Computed values

[rev-vdW-DF2] trigonal Ge2SbAlTe5 (P3m1, No. 156), neutral Te_Al, periodic cell with 36 atoms: average nearest-neighbor outward relaxation at the defect site = 0.201 Å, maximum displacement of a host atom from its unrelaxed position = 0.298 Å
[PET-MAD-S 1.6 (machine-learned potential)] In4AlN2Sb3 (R3m), (11-20) surface, 4.1 Å film: γ_surf = 0.2 J m-2